{"formula": "AlCr2TiN4", "sg": "P3m1", "xc": "DFT-r2SCAN", "remark": "the magnetic order is undecided", "largest local moment [μ_B]": 2.43, "saturation magnetization [T]": 0.08, "modulus of the electron spin polarization P(EF) [%]": 12, "ferromagnetic stabilization energy relative to the lowest competing magnetic order [meV per magnetic atom]": -162}